Calculated properties

vdW-DF2 gives a Ga-on-Bi substitution (site 2 of 2) in Bi₃Se₄ in R3̄m (substitution level 1/12) an electronic density of states near the Fermi level (within about 0.4 eV) of 0.302 states/eV per atom. optB88-vdW gives the neutral Hf vacancy in ZrHfGe₂ in R3̄m (periodic cell with 52 atoms) an electronic density of states near the Fermi level (within about 0.4 eV) of 0.334 states/eV per atom. HSE gives the neutral Ge vacancy (site 4 of 7) in SnGe₁₁ in R3 (periodic cell with 48 atoms) an electronic density of states near the Fermi level (within about 0.4 eV) of 0.125 states/eV per atom. r²SCAN gives PtLaAs in P6₃/mmc an electronic density of states near the Fermi level (within about 0.4 eV) of 0.307 states/eV per atom. r2SCAN+SOC gives a S-on-As substitution (next to 2 Cu and 2 Ge) in CuGe₂As₃ in Cm (substitution level 1/15) an electronic density of states near the Fermi level (within about 0.4 eV) of 0.172 states/eV per atom. GGA-PBEsol predicts that a Ta-on-Zr substitution (8-fold site) in Rh₃MnZr₄ in P4/mmm (substitution level 1/16) has an electronic density of states near the Fermi level (within about 0.4 eV) of 0.815 states/eV per atom. r2SCAN+rVV10 predicts that the neutral Al vacancy (site 1 of 2) in Al₄Co₅Mn in P4/mmm (periodic cell with 40 atoms) has an electronic density of states near the Fermi level (within about 0.4 eV) of 0.433 states/eV per atom, a spin polarization near the Fermi level of 3.07 %, a total spin moment m_s of the cell of 21.57 Bohr magnetons and a maximum atom-resolved spin moment of 3.411 Bohr magnetons. HSE predicts that the neutral Y vacancy in YB in R3̄m (periodic cell with 28 atoms) has an electronic density of states near the Fermi level (within about 0.4 eV) of 0.560 states/eV per atom.